First-principles data

Compound, Symmetry, System, Functional, Remark, Result
oxidation of the Ge–Si bond in the SiGe cluster model Ge(SiH3)(OH)2-SiH3 by HO2⁻ in water, -, "without extra explicit H₂O, c(etchant) = 1 mol/L, stepwise oxidation route", LC-ωPBE-D3(BJ)/SMD//B3LYP-D4, "this method missed its lab check; with so few waters the separated reactants lie too high, so the etchant seems too reactive; ωB97M-V's barriers for Ge and SiGe are far above those from measured etch rates", "Gibbs energy barrier at 25 °C (largest rise from the reactants or any minimum reached first) 52.9 kJ/mol; log10 of the Eyring rate per bond in s⁻¹ (25 °C, 1 mol/L of etchant) 3.5"
metallic rhodium (Rh), #225, "atomic oxygen adsorbed on the (111) surface, unreconstructed, with the B step (close-packed, with a triangular microfacet), on the vicinal (332) surface with terraces 12.3 Å wide, one O per 8.0 Å of step, with O at the step, bonded to 1 Rh of the terrace, 1 Rh of the step's edge and 2 Rh of the step's foot", PBEsol, -, height above the unrelaxed step edge -0.79 Å; offset from the unrelaxed step edge towards the lower terrace 1.70 Å; shortest O-Rh distance 2.02 Å